Calculated properties

According to HSE06, La on Ti's site in rhombohedral BaTiO3 (R3m) has a distance from the La atom to its nearest neighbour, O (charge 0) of 2.27 Å, a displacement of the La atom from the lattice site (charge 0) of 0.11 Å, a distance from the La atom to its nearest neighbour, O (charge -1) of 2.25 Å and a displacement of the La atom from the lattice site (charge -1) of 0.12 Å.
At the r2SCAN level, La on Li's site in ferroelectric LiNbO3 (R3c) shows a distance from the La atom to its nearest neighbour, O (charge +3) of 2.26 Å, a displacement of the La atom from the lattice site (charge +3) of 0.57 Å, a distance from the La atom to its nearest neighbour, O (charge +2) of 2.26 Å and a displacement of the La atom from the lattice site (charge +2) of 0.56 Å.
At the HSE06 level, La at the Y position (LaY) in YAG (Al₅Y₃O₁₂) (remark: this charge state isn't settled) shows a distance from the La atom to its nearest neighbour, O (charge +2) of 2.37 Å, a displacement of the La atom from the lattice site (charge +2) of 0.25 Å, a distance from the La atom to its nearest neighbour, O (charge +1) of 2.37 Å, a displacement of the La atom from the lattice site (charge +1) of 0.01 Å, a distance from the La atom to its nearest neighbour, O (charge -1) of 2.41 Å and a displacement of the La atom from the lattice site (charge -1) of 0.07 Å.
At the HSE06 level, La on Hf's site in HfSiO4 (I41/amd) (remark: this charge state isn't settled) shows a distance from the La atom to its nearest neighbour, O (charge +1) of 2.23 Å and a displacement of the La atom from the lattice site (charge +1) of 0.24 Å.
According to DD-RSH-CAM, La at the W position (LaW) in WO₃ (P2₁/c, monoclinic) (remark: this charge state isn't settled) has a distance from the La atom to its nearest neighbour, O (charge -3) of 2.20 Å and a displacement of the La atom from the lattice site (charge -3) of 0.18 Å.
According to HSE06, La at the Zr position (LaZr) in monoclinic ZrO₂ has a distance from the La atom to its nearest neighbour, O (charge +1) of 2.25 Å, a displacement of the La atom from the lattice site (charge +1) of 0.21 Å, a distance from the La atom to its nearest neighbour, O (charge -1) of 2.25 Å and a displacement of the La atom from the lattice site (charge -1) of 0.10 Å.
According to r2SCAN, La at the Dy position (LaDy) in C-type Dy₂O₃ (substitutional site 8a, coordination number 6 with O ligands, mean bond length at the site 2.28 Å) (remark: this charge state isn't settled) has a distance from the La atom to its nearest neighbour, O (charge +1) of 2.36 Å and a displacement of the La atom from the lattice site (charge +1) of 0.03 Å.